{"compound": "Ag2MgGaTe4", "space_group": "I-4", "method": "r2SCAN+rVV10", "mean Bader charge on silver atoms [e]": 0.14, "mean Bader charge on magnesium atoms [e]": 1.58, "mean Bader charge on gallium atoms [e]": 0.71, "mean Bader charge on tellurium atoms [e]": -0.64}
{"compound": "Ra2ZnF6", "space_group": "I4/mmm", "method": "r2SCAN meta-GGA", "mean Bader charge on radium atoms [e]": 1.76, "mean Bader charge on zinc atoms [e]": 1.49, "mean Bader charge on fluorine atoms [e]": -0.83}
{"compound": "Ag2 Cl6 Li2 Mg1", "space_group": "C2/m", "method": "r2SCAN meta-GGA", "mean Bader charge on lithium atoms [e]": 0.91, "mean Bader charge on silver atoms [e]": 0.64, "mean Bader charge on magnesium atoms [e]": 1.74, "mean Bader charge on chlorine atoms [e]": -0.81}
{"compound": "At1 Li4 N1", "space_group": "Pbcm", "method": "r2SCAN meta-GGA", "mean Bader charge on lithium atoms [e]": 0.87, "mean Bader charge on nitrogen atoms [e]": -2.52, "mean Bader charge on astatine atoms [e]": -0.95}
{"compound": "Cd1 O10 P2 V2", "space_group": "Fdd2", "method": "r2SCAN+U", "mean Bader charge on cadmium atoms [e]": 1.48, "mean Bader charge on vanadium atoms [e]": 2.23, "mean Bader charge on phosphorus atoms [e]": 3.88, "mean Bader charge on oxygen atoms [e]": -1.37}
{"compound": "Ba1 Co3 La2 O9", "space_group": "Cm", "method": "r2SCAN+U", "mean Bader charge on barium atoms [e]": 1.57, "mean Bader charge on lanthanum atoms [e]": 2.18, "mean Bader charge on cobalt atoms [e]": 1.66, "mean Bader charge on oxygen atoms [e]": -1.21}
{"compound": "Ca5 Pd6 Si6", "space_group": "Im3̄m", "method": "r2SCAN meta-GGA", "mean Bader charge on calcium atoms [e]": 1.41, "mean Bader charge on palladium atoms [e]": -0.86, "mean Bader charge on silicon atoms [e]": -0.32}
{"compound": "Bi1 Eu2 Fe1 O7", "space_group": "Imma", "method": "r2SCAN+U", "mean Bader charge on europium atoms [e]": 2.06, "mean Bader charge on bismuth atoms [e]": 2.60, "mean Bader charge on iron atoms [e]": 1.97, "mean Bader charge on oxygen atoms [e]": -1.24}
{"compound": "Bi2 Na3 Sc1 Te6", "space_group": "C2/m", "method": "r2SCAN+rVV10", "mean Bader charge on sodium atoms [e]": 0.85, "mean Bader charge on bismuth atoms [e]": 0.89, "mean Bader charge on scandium atoms [e]": 1.73, "mean Bader charge on tellurium atoms [e]": -1.01}
{"compound": "Ca1 Mg14 Si1", "space_group": "Amm2", "method": "r2SCAN meta-GGA", "mean Bader charge on calcium atoms [e]": 1.18, "mean Bader charge on silicon atoms [e]": -2.71}
{"compound": "Al4 Sc1 V2", "space_group": "I4/mmm", "method": "r2SCAN meta-GGA", "mean Bader charge on scandium atoms [e]": 1.45, "mean Bader charge on vanadium atoms [e]": 0.27, "mean Bader charge on aluminum atoms [e]": -0.50}
{"compound": "Au2 Ge2 La3", "space_group": "C2/m", "method": "r2SCAN meta-GGA", "mean Bader charge on lanthanum atoms [e]": 1.50, "mean Bader charge on gold atoms [e]": -1.07, "mean Bader charge on germanium atoms [e]": -1.17}
{"compound": "InPF6", "space_group": "R-3m", "method": "r2SCAN meta-GGA", "mean Bader charge on indium atoms [e]": 0.99, "mean Bader charge on phosphorus atoms [e]": 3.99, "mean Bader charge on fluorine atoms [e]": -0.83}
{"compound": "Cu1 Ga2 Pt1 Ti2", "space_group": "P6̄m2", "method": "r2SCAN meta-GGA", "mean Bader charge on titanium atoms [e]": 1.34, "mean Bader charge on platinum atoms [e]": -1.74, "mean Bader charge on copper atoms [e]": -0.66, "mean Bader charge on gallium atoms [e]": -0.14}
{"compound": "C₁₄H₁₄CoN₈O₂", "space_group": "P2₁/c", "method": "r2SCAN+rVV10", "mean Bader charge on cobalt atoms [e]": 1.37, "mean Bader charge on carbon atoms [e]": 0.28, "mean Bader charge on oxygen atoms [e]": -1.19, "mean Bader charge on nitrogen atoms [e]": -0.52, "mean Bader charge on hydrogen atoms [e]": 0.08}
{"compound": "S4 Sc1 Sr2 Y1", "space_group": "P2/m", "method": "r2SCAN meta-GGA", "mean Bader charge on strontium atoms [e]": 1.41, "mean Bader charge on yttrium atoms [e]": 1.85, "mean Bader charge on scandium atoms [e]": 1.69, "mean Bader charge on sulfur atoms [e]": -1.59}
{"compound": "Fe1 La2 Ru3", "space_group": "R3̄m", "method": "r2SCAN meta-GGA", "mean Bader charge on lanthanum atoms [e]": 1.22, "mean Bader charge on iron atoms [e]": 0.06, "mean Bader charge on ruthenium atoms [e]": -0.83}
{"compound": "ordered Cr₂In₀.₅Ga₀.₅N", "space_group": "P6̄m2", "method": "r2SCAN meta-GGA", "mean Bader charge on chromium atoms [e]": 1.04, "mean Bader charge on indium atoms [e]": -0.39, "mean Bader charge on gallium atoms [e]": -0.54, "mean Bader charge on nitrogen atoms [e]": -1.61}
{"compound": "monoclinic silicon arsenide", "space_group": "C2/m", "method": "r2SCAN+rVV10", "mean Bader charge on silicon atoms [e]": 0.83, "mean Bader charge on arsenic atoms [e]": -0.83}
{"compound": "1T-NbSe2", "space_group": "P-3m1", "method": "r2SCAN+rVV10", "mean Bader charge on niobium atoms [e]": 1.58, "mean Bader charge on selenium atoms [e]": -0.79}
{"compound": "Au1 Hf1 Ti1", "space_group": "P4/nmm", "method": "r2SCAN meta-GGA", "mean Bader charge on hafnium atoms [e]": 0.78, "mean Bader charge on titanium atoms [e]": 0.42, "mean Bader charge on gold atoms [e]": -1.20}
{"compound": "Au9 Ca3 Pd2", "space_group": "Immm", "method": "r2SCAN meta-GGA", "mean Bader charge on calcium atoms [e]": 1.49, "mean Bader charge on palladium atoms [e]": -0.18, "mean Bader charge on gold atoms [e]": -0.46}
{"compound": "SrMgCu2Si2", "space_group": "P-3m1", "method": "r2SCAN meta-GGA", "mean Bader charge on strontium atoms [e]": 1.36, "mean Bader charge on magnesium atoms [e]": 1.63, "mean Bader charge on copper atoms [e]": -0.61, "mean Bader charge on silicon atoms [e]": -0.88}
{"compound": "Co2 Mg3 Mn1", "space_group": "Fd3̄m", "method": "r2SCAN meta-GGA", "mean Bader charge on magnesium atoms [e]": 1.39, "mean Bader charge on manganese atoms [e]": -0.28, "mean Bader charge on cobalt atoms [e]": -1.95}
{"compound": "Ca1 Cu5", "space_group": "P6/mmm", "method": "r2SCAN meta-GGA", "mean Bader charge on calcium atoms [e]": 1.40, "mean Bader charge on copper atoms [e]": -0.28}
{"compound": "Ca6 Ga1 Zn1", "space_group": "I4/mmm", "method": "r2SCAN meta-GGA", "mean Bader charge on calcium atoms [e]": 0.71, "mean Bader charge on zinc atoms [e]": -1.94, "mean Bader charge on gallium atoms [e]": -2.31}
{"compound": "Br2 Ce2 Cl3", "space_group": "C2/m", "method": "r2SCAN+U", "mean Bader charge on cerium atoms [e]": 1.87, "mean Bader charge on bromine atoms [e]": -0.73, "mean Bader charge on chlorine atoms [e]": -0.76}
{"compound": "Dion–Jacobson layered perovskite CsLaNb₂O₇", "method": "r2SCAN meta-GGA", "mean Bader charge on cesium atoms [e]": 0.90, "mean Bader charge on lanthanum atoms [e]": 2.20, "mean Bader charge on niobium atoms [e]": 2.84, "mean Bader charge on oxygen atoms [e]": -1.25}
{"compound": "Mg3 Pd5", "space_group": "Pbam", "method": "r2SCAN meta-GGA", "mean Bader charge on magnesium atoms [e]": 1.59, "mean Bader charge on palladium atoms [e]": -0.96}
{"compound": "Y3IrPt2In2Sn", "space_group": "Amm2", "method": "r2SCAN meta-GGA", "mean Bader charge on yttrium atoms [e]": 1.74, "mean Bader charge on iridium atoms [e]": -1.66, "mean Bader charge on platinum atoms [e]": -1.90, "mean Bader charge on indium atoms [e]": 0.09, "mean Bader charge on tin atoms [e]": 0.05}
{"compound": "Nb2VPt", "space_group": "P42/mmc", "method": "r2SCAN meta-GGA", "mean Bader charge on niobium atoms [e]": 0.73, "mean Bader charge on vanadium atoms [e]": 0.71, "mean Bader charge on platinum atoms [e]": -2.18}
{"compound": "Mn1 Pd1 Rh2 S8", "space_group": "P2/m", "method": "r2SCAN meta-GGA", "mean Bader charge on manganese atoms [e]": 1.23, "mean Bader charge on palladium atoms [e]": 0.39, "mean Bader charge on rhodium atoms [e]": 0.52, "mean Bader charge on sulfur atoms [e]": -0.33}